DFT results

Crystal & Space group & Case & Theory & Remark & Result \\
\hline
bare W(110) & - & reaction WOCl4 → WOCl* + Cl* + Cl* + Cl* (in which further bonds part too), 1.13 nm² cell & RPBE//r²SCAN+rVV10 & not checked against measurements; other bonds change too & ΔE_rxn (separated reactants → adsorbed products, surface annealed) -4.53 eV \\
amorphous oxide with a metal composition of In:Ga:Zn = 3:1:1 & - & O atom (bonded to 3 In at 2.09 to 2.15 Å), defect-free, quenched sample 3 & HSE06 on r²SCAN geometries & such values missed their lab check; a learned potential made the glass & ¹⁷O NMR quadrupolar coupling parameter C_Q 4.21 MHz \\
yttrium and niobium co-doped tetragonal-phase HfO₂ (P42/nmc), at 12.5% and 12.5% of cation sites, respectively & - & stress-free, one quasi-random Hf24Y4Nb4O64 cell & HSE06 on r²SCAN+rVV10 geometries & not checked against measurements & highest occupied level relative to that of the polar Pca2_1 phase, aligned at the anions -0.09 eV; lowest unoccupied level relative to that of the polar Pca21 phase, aligned at the anions 0.15 eV \\
amorphous SiO2 with 4.1 OH per nm² & - & reaction O-[C6H15Si]* + MoCl5 → O-MoCl4* + [C6H15Si]Cl at a full inhibitor layer of (tert-butyl)(dimethylamino)dimethylsilane (bound by SiMe2(tBu)(NMe2) + H* → SiC6H15* + C2H7N; 2.1 per nm²), less one molecule per cell,, 1.45 nm² cell, gas at 10 Pa & transition-state theory on r²SCAN+rVV10 & not checked against measurements; one patch of a glass that a learned potential made; the slab has a lower form; with estimated vibrations & log10 of the frequency factor for reaction of the adsorbed molecule in s⁻¹ at 400 °C 13.2; log10 of the surface reaction rate constant relative to the adsorbed state, k in s⁻¹, T = 400 °C -1.2 \\
rutile TiO2 with 1 Mg for Ti and 1 O vacancy in 8 formula units & - & lowest arrangement found, (110) film clamped to the lattice of SnO2, space group P1, the ideal rutile cell's axes a ≤ b, single domain at 0 K and fixed strain & LDA & the same calculation in r2SCAN+rVV10 missed its lab check; for one orientation of the dopants; the cell is polar, so this may be a frozen ferroelectric's response; undoped rutile TiO2 comes out much too soft & avg. static dielectric constant κ 37.2; static dielectric constant perpendicular to the film 31.5; zero-frequency relative permittivity along a 32.3; static ε_r along b 32.2; c-axis static dielectric constant 47.3 \\
Ti-doped orthorhombic Pbcn HfO₂ with 18.8% of cation sites doped & - & stress-free, one quasi-random Hf26Ti6O64 cell & r²SCAN+rVV10 & not checked against measurements & energy relative to the polar orthorhombic Pca2_1 phase 6.7 meV per formula unit \\
wurtzite zinc oxide & P6₃mc, No. 186 & missing O atom adjacent to a substitutional N impurity at the O site, charge -1, atom: Zn with 1 N at 1.91 Å and 2 O at 2.02 Å, 1.8 Å from the defect & r2SCAN & - & QTAIM atomic charge of Zn in the ground state 0.96 e; Zn Bader charge variation ΔQ with respect to the perfect lattice -0.31 e \\
the aqueous oxidation of the Si-Si bond of Si(OH)2F-SiH3 (a cluster model of silicon) by HO2⁻ & - & 3 further explicit waters, etchant at 1 mol/L, multistep oxidation & ωB97M-V/C-PCM//B3LYP-D4 & this method missed its lab check & ΔG of the reactant complex vs. separated reactants (25 °C) -32.5 kJ/mol; G_rel of the 1st TS (forming Si–O bond, 25 °C, zero at separated reactants) -6.1 kJ/mol; Gibbs energy of the addition intermediate at 25 °C measured from the isolated reactants -39.8 kJ/mol; ΔG‡ of TS2 for Si–O formation with Si–Si cleavage, O–O cleavage and H transfer at 25 °C, measured from the separated reactants 0.1 kJ/mol; free energy of the product complex with respect to the isolated reactants at 25 °C -574.8 kJ/mol \\